Computed values

## Sr2Ca2In2N(110) surface (I4_1/amd), 5.5 Å thick
PBEsol results
workfunction: 2.72 eV

## Ba2IrO6 (Fm-3m), (110) surface, 8.6 Å film
r2SCAN results
workfunction: 5.35 eV

## IrNi5Zn4 (P4/mmm), (110) surface, 7.4 Å film
HSE06 results
workfunction: 4.63 eV

## HfZrTi2N4(110) surface (P4mm), 11.0 Å thick
r2SCAN results
workfunction: 2.27 eV

## Pt4In, (100) film, about 9 Å thick ({310} on the underlying cubic axes), with Ir for the outermost Pt
TM results
workfunction: 4.88 eV

## CrSi(101) surface (P4/nmm), 10.3 Å thick
r2SCAN results
workfunction: 4.83 eV
experimental value: CrSi (P213): work function 3.47 eV (298 K)

## V5Cr4Ni(101) surface (P4/mmm), 8.5 Å thick
PBEsol results
workfunction: 3.83 eV

## SrAg2GeSi(100) surface (I4mm), 6.6 Å thick
r2SCAN results
workfunction: 3.82 eV

## SrIrCoB2(100) surface (I-4m2), 5.6 Å thick
PBEsol results
workfunction: 4.09 eV

## Hf2Zr2S5Te3 (Pm), 2D sheet, 3-layer slab
rVV10 results
remark: doubtful
workfunction: 5.17 eV

## AgSb3(10-10) surface (R-3m), 12.1 Å thick
r2SCAN results
workfunction: 4.28 eV

## Ni2Cu3Al3(10-10) surface (P-62m), 11.2 Å thick
HSEsol results
workfunction: 4.61 eV

## YIr4Ga6(001) surface (I-42m), 13.8 Å thick
HISS results
workfunction: 4.50 eV

## Ca3NiAl3Si2(10-10) surface (P-62m), 17.7 Å thick
SCAN+rVV10 results
workfunction: 3.08 eV

## BaSr2Pd(001) surface (Cmcm), 20.7 Å thick
WC results
workfunction: 2.48 eV

## AuCu5Sn6(11-20) surface (P-31m), 3.6 Å thick
HISS results
workfunction: 4.44 eV